DFT results

Task: estimate the HSE06 on r2SCAN geometries result for an O atom (bonded to 3 Ga; to 3 Ga and 1 Zn without the defect; 3.30 Å from the defect) at an O vacancy holding two H (charge 0; as two H on metals; the missing O was bonded to 1 In, 1 Ga and 1 Zn; nearest metals Zn at 2.6 Å, In at 2.6 Å, Ga at 2.7 Å, Zn at 2.9 Å and Zn at 3.2 Å) in InGaZnO4 in a low-density amorphous state at 5.53 g/cm³ (remark: such values missed their lab check; a learned potential made the glass).
Answer: ¹⁷O NMR quadrupolar coupling parameter C_Q 4.62 MHz